Simulation summary

[r2SCAN] CaF2 (space group Fm-3m), As migration by the interstitial mechanism, path: the lowest for long-range travel within one plane, charge -1 (remark: a rival form or path lies close; not checked against measurements): lowest principal value of the elastic dipole difference, saddle point minus orientation-averaged ground state (positive = expansive) = -5.9 eV, middle principal value of the elastic dipole difference between the transition state and the orientational average of the ground state, positive for expansion = -0.3 eV, largest principal value of the saddle-point elastic dipole tensor relative to the orientationally averaged ground-state dipole tensor (positive for lattice expansion) = 7.9 eV
[r2SCAN] zircon-type HfSiO₄, interstitial Sn diffusion, path: the lowest for long-range travel along one line, charge +4 (remark: a rival form or path lies close; not checked against measurements): lowest principal value of the elastic dipole difference, saddle point minus orientation-averaged ground state (positive = expansive) = -11.9 eV, middle principal value of the elastic dipole difference between the transition state and the orientational average of the ground state, positive for expansion = -1.0 eV, largest principal value of the saddle-point elastic dipole tensor relative to the orientationally averaged ground-state dipole tensor (positive for lattice expansion) = 12.3 eV
[r2SCAN] Si, interstitial B diffusion, path: the lowest for long-range travel, charge +1 (remark: a rival form or path lies close; this method missed its lab check): lowest principal value of the elastic dipole difference, saddle point minus orientation-averaged ground state (positive = expansive) = 7.2 eV, middle principal value of the elastic dipole difference between the transition state and the orientational average of the ground state, positive for expansion = 7.2 eV, largest principal value of the saddle-point elastic dipole tensor relative to the orientationally averaged ground-state dipole tensor (positive for lattice expansion) = 14.1 eV
[r2SCAN] GaN, interstitial F diffusion, path: the lowest for long-range travel along one line, charge -1 (remark: a rival form or path lies close; not checked against measurements): lowest principal value of the elastic dipole difference, saddle point minus orientation-averaged ground state (positive = expansive) = -10.0 eV, middle principal value of the elastic dipole difference between the transition state and the orientational average of the ground state, positive for expansion = 9.3 eV, largest principal value of the saddle-point elastic dipole tensor relative to the orientationally averaged ground-state dipole tensor (positive for lattice expansion) = 9.3 eV